Calculated properties

Task: estimate the r2SCAN+SOC result for the tetragonal BaY₄In₅(101) surface [P4/mmm] (t_film = 11.1 Å).
Answer: theoretical bandgap 0.0 eV

Q: What does HSEsol give for a (010)-oriented surface of orthorhombic cesium metavanadate (CsVO₃) [Pbcm] (t_film = 6.1 Å)?
A: The electron affinity is 2.4 eV.